compound & symmetry & system & method & volume [Å³/atom] \\
\hline
hexagonal Nb$_{4}$Cu$_{3}$ & No. 191 & - & r2SCAN+D3(BJ)-ATM & 15.1 \\
monoclinic RuZr$_{5}$N$_{5}$ & No. 12 & +3% strain applied along the [100] axis & SevenNet-l3i5 (machine-learned potential) & 13.2 \\
V8CrMo3 & C2/m & - & MACE-MPA-0 (machine-learned potential) & 13.9 \\
tetragonal Ba$_{2}$MgSe$_{2}$F$_{2}$ & No. 115 & - & MS0 & 24.7 \\